Calculations on CsRb2LuI6 (#146) with PBEsol (remark: doubtful) yield a hole mass (harmonic mean over directions) of 5.082 m_e. With TM, we obtain for WMoRu3Ir3 (#38) a volume of 14 Å³/atom. With r²SCAN, we obtain for Ta2CrIr (#123) ((001) plane strained biaxially by -2.4%) a density of states within about 0.2 eV of the Fermi level of 0.598 states/eV per atom, a mean Fermi velocity of 3.783 10⁵ m/s, an energy relative to the unstrained cell of 13.05 meV/atom and a mean in-plane stress, positive in tension of -5.986 GPa. Calculations on Cd6HfO8 (#225) with GW (G₀W₀@r2SCAN) yield a calculated smallest direct gap of 1.285 eV.